[RPBE] Cu5ThSb3 in Cmcm, orthorhombic, compare: mixture: GGA-RPBE atomic volume = 19.98 Å³/atom, formation energy computed using the RPBE functional = -0.146 eV/atom
[r2SCAN+U] Mo2O3 in P6322: largest site-resolved magnetic moment = 1.68 μ_B, saturation magnetic polarisation Js = 0.00 T, energy advantage of parallel spin alignment over the best alternative arrangement = -401 meV per magnetic atom
[r2SCAN+U] Ti2Au2O5 in P-1, triclinic, spin polarisation off: cell volume per atom = 13.4 Å³/atom
[r²SCAN] Fe5Co4Sn in R-3m, (0001) surface: electron work function = 4.53 eV
[r2SCAN+U+rVV10] V2OCl4 in C2/m, monoclinic: heat of formation = -1.70 eV/atom
[r2SCAN+rVV10] PaBiS4 in Pmc21, orthorhombic: heat of formation = -1.21 eV/atom
[r²SCAN] Mn4Sm2Ba2O11 in Ibam, orthorhombic (remark: 4f moments left out): magnetization M = 0.00 μ_B/atom
[HSE06] TcCrO4 in I41md, tetragonal: calculated smallest direct gap = 0.72 eV
[r²SCAN] Mn4N3 in I4/mmm, (001) surface: surface energy σ = 1.12 J m⁻²
[r²SCAN] Fe4LiN4(100) slab in P-4, tetragonal: electron work function = 3.57 eV
[r2SCAN+rVV10] Sr3RuSb3 in P1: mass density = 5.55 g/cm3, energy relative to competing phases = 76 meV per atom, cohesive energy (E_coh) = 3.92 eV/atom, density of states at the Fermi level = 0.25 per eV per atom
[r²SCAN] NiFe2MgSc4 in R3m, rhombohedral: cell volume per atom = 18.5 Å³/atom
[r²SCAN] AgPt3O in P21/c, monoclinic (remark: the magnetic order is undecided): largest site-resolved magnetic moment = 0.36 μ_B, saturation magnetic polarisation Js = 0.09 T, Fermi-level spin polarization magnitude = 2 %, energy advantage of parallel spin alignment over the best alternative arrangement = 0.0 meV per magnetic atom
[r2SCAN+rVV10] Ir2WTe6 in P-1: heat of formation = -0.20 eV/atom
[r²SCAN] Al2MgSe4 in R-3m, rhombohedral: elastic shear modulus = 16 GPa, Young's modulus = 40 GPa
[r2SCAN+rVV10] ordered AsTeI0.25Cl0.75 in R3m, rhombohedral: bulk elastic modulus = 26 GPa
[r²SCAN] Pb5NiHo in Pmma, orthorhombic: mass density = 10.89 g/cm3, energy relative to competing phases = 165 meV per atom, density of states at the Fermi level = 0.46 per eV per atom
[r2SCAN+U] FeLi2F4 in Pmmm, orthorhombic: magnetization M = 0.00 μ_B/atom
[r2SCAN+rVV10] Sn2O in P4/nmm: heat of formation = -0.78 eV/atom
[r²SCAN] PdNi3Cr3 in Cmmm, orthorhombic: mass density = 8.46 g/cm3, energy relative to competing phases = 34 meV per atom, cohesive energy (E_coh) = 4.08 eV/atom, density of states at the Fermi level = 0.82 per eV per atom
[r²SCAN] ZrLaF7(001) slab in P21, monoclinic: ionization energy = 10.34 eV
[r²SCAN] Bi3Pd5Ba(011) slab in Cmcm, orthorhombic: surface energy σ = 0.70 J m⁻²
[r2SCAN+U] Mn5Zn3O8 in R-3m, rhombohedral: mass density = 5.92 g/cm3, energy relative to competing phases = 52 meV per atom
[r²SCAN] Ba3P2F4 in P4/mmm, tetragonal: magnetization M = 0.00 μ_B/atom
[HSE06] ZnGeAsP in I212121, orthorhombic: calculated band-gap energy = 1.67 eV
[r2SCAN+U] MgFeMo2O8 in P2: magnetization M = 0.00 μ_B/atom
[r2SCAN+rVV10] Cu2GeTe3 in Imm2: cell volume per atom = 26.4 Å³/atom
[r²SCAN] CoGa2 in P4/mmm: magnetization M = 0.00 μ_B/atom
[r²SCAN] Ir2BaS4 in P21/m, monoclinic, spin polarisation off: cell volume per atom = 21.6 Å³/atom
[r2SCAN+U] TiLaO3 in R-3c, rhombohedral: mass density = 6.23 g/cm3
[r2SCAN+rVV10] Zn2IrSb in P41212, tetragonal: cell volume per atom = 18.1 Å³/atom
[r²SCAN] IrY2O5 in C2/c, monoclinic: cell volume per atom = 11.9 Å³/atom